At the DFT (LDA) level, Fe_{Cr} in CrMnO4 (Cmcm) (site fraction 1/6) (remark: not the ground state) shows a calculated E_gap (HOMO-LUMO) of 0.000 eV.
According to DFT-PBEsol, N_{S} (site 4 of 5) in Sn3PtS7Se (Cm) (site fraction 1/14) has a calculated E_gap (HOMO-LUMO) of 0.311 eV.
At the DFT-HSE06 level, Mn_{Al} in MgAl2O4 spinel (site fraction 1/16) shows a calculated E_gap (HOMO-LUMO) of 2.917 eV, a total spin magnetic moment of the cell of 4 μ_B and a maximum site-projected spin moment of 3.758 μ_B.
At the DFT (LDA) level, Ge5Si (R32) shows a calculated E_gap (HOMO-LUMO) of 0.029 eV.
According to DFT-PBEsol, In substituting for Mg in CaMgP (I4/mmm) (1 in 10) has a calculated E_gap (HOMO-LUMO) of 0.000 eV.
According to DFT-r2SCAN, Au substituting for Ge in alpha-PbO2-type GeO2 (Pbcn) (1 in 16) has a calculated E_gap (HOMO-LUMO) of 0.866 eV.
At the DFT-HSE06 level, Sb_{i}^{×} in Ge2BiSb3Te8 (Cm) (supercell size: 42 atoms) shows a calculated E_gap (HOMO-LUMO) of 0.000 eV.
According to DD-PBE0, Ga substituting for Ca in CaAl2O4 (P21/m) (1 in 4) has a calculated E_gap (HOMO-LUMO) of 2.838 eV, a total spin magnetic moment of the cell of 1 μ_B and a maximum site-projected spin moment of 0.459 μ_B.
According to DFT-HSE06, Te_{Br} in RbBrCl2 (P63/mmc) (site fraction 1/8) has a calculated E_gap (HOMO-LUMO) of 1.327 eV, a total spin magnetic moment of the cell of 1 μ_B and a maximum site-projected spin moment of 0.611 μ_B.
According to DFT-HSE06, W_{Bi} (next to 3 S) in Bi3Te2S (P-3m1) (4.17% W doping) has a calculated E_gap (HOMO-LUMO) of 0.023 eV, a total spin magnetic moment of the cell of 3 μ_B and a maximum site-projected spin moment of 1.652 μ_B.
At the DFT-HSE06 level, Ti_{Cr} (site 1 of 3) in TlCr5Se8 (P-1) (site fraction 1/10) shows a calculated E_gap (HOMO-LUMO) of 0.826 eV, a total spin magnetic moment of the cell of 28 μ_B and a maximum site-projected spin moment of 3.212 μ_B.
At the DFT (LDA) level, P_{Sb} (site 1 of 7) in In7GaAsSb7 (Cm) (site fraction 1/21) shows a calculated E_gap (HOMO-LUMO) of 0.000 eV.
At the DFT-r2SCAN level, Cr substituting for Ti in ramsdellite TiO2 (Pnma) (1 in 8) shows a calculated E_gap (HOMO-LUMO) of 0.732 eV.
According to DFT-PBEsol, V_{Se}^{×} (site 3 of 3) in ordered GeS0.5Se0.5 (P3m1) (supercell size: 48 atoms) has a calculated E_gap (HOMO-LUMO) of 0.137 eV.
According to DFT-HSE06, FeBi2F8 (C2/m) has a calculated E_gap (HOMO-LUMO) of 2.905 eV and a maximum site-projected spin moment of 3.569 μ_B.
At the optPBE-vdW level, Mg substituting for V in Ca3V2O8 (C2/m) (1 in 8) shows a calculated E_gap (HOMO-LUMO) of 0.185 eV.